Simulation summary

m-HfO$_2$, interstitial Ta, total magnetic moment 1 μB for q = +4 and 0 μB for q = +3
functional: DD-r2SCAN
remark: the spin is unsure; an unsure charge correction; the host also self-traps holes; such values missed their lab check
E$_{em}$ for hole capture at q = +3 (vertical, if radiative): 2.79 eV
E$_{opt}$ (vertical), hole photoionization to the valence band from charge +4: 4.40 eV